formula & space group & case & functional & remark & magnetic moment [μB per atom] \\
\hline
KMnSb & P4/nmm & - & r2SCAN & - & 0.00 \\
MnFeCo & P3m1 & +2.4% uniaxial strain along [11-20], other dimensions held & PBEsol & doubtful & 0.11 \\